Within DFT-r2SCAN, ZnSiO3 (space group Amm2, No. 38) is found to have a calculated band gap of 3.49 eV.

Mo3S5Se (space group P3m1, No. 156) was studied in optPBE-vdW, where its calculated band gap equals 0.68 eV.